{"formula": "alpha-molybdenum diboride", "sg": "P6/mmm", "case": "+1.5% shear strain between [0001] and [11-20]", "xc": "AM05", "density of states within about 0.2 eV of the Fermi level [states/eV per atom]": 0.478, "mean Fermi velocity [10⁵ m/s]": 6.584, "energy relative to the unstrained cell [meV/atom]": 1.025, "shear stress [GPa]": 2.573}
{"formula": "NiFeB", "sg": "Ima2", "case": "-1.2% uniaxial strain along [010]", "xc": "PBEsol", "density of states within about 0.2 eV of the Fermi level [states/eV per atom]": 0.789, "spin polarisation near the Fermi level [%]": -33.97, "largest spin moment on one atom [μB]": 1.789, "energy relative to the unstrained cell [meV/atom]": 1.246, "uniaxial stress, positive in tension [GPa]": -3.893}
{"formula": "Heusler SnCuRh2", "xc": "rev-vdW-DF2", "density of states within about 0.2 eV of the Fermi level [states/eV per atom]": 0.415, "mean Fermi velocity [10⁵ m/s]": 4.921}
{"formula": "Ga3AsSb2", "sg": "P3m1", "case": "+3.6% uniaxial strain along [1-100], other dimensions held", "xc": "LDA", "density of states within about 0.2 eV of the Fermi level [states/eV per atom]": 0.034, "energy relative to the unstrained cell [meV/atom]": 11.04, "uniaxial stress, positive in tension [GPa]": 3.693}